r2SCAN run on Ga3NP2 (space group P3m1) finished: lowest optical phonon frequency at Γ (imaginary shown as negative) = 77.54 cm^-1
LDA run on MgO3Zn2 (space group Imm2), +1.6% biaxial strain in the (001) plane, other dimensions held finished: strain energy per atom = 5.574 meV per atom, ⟨σ∥⟩ (tension positive) = 4.699 GPa